Computed values

Br6Cs2GeSn (Fm-3m, no. 225)
functional: r2SCAN+rVV10
average volume per atom: 36 Å³/atom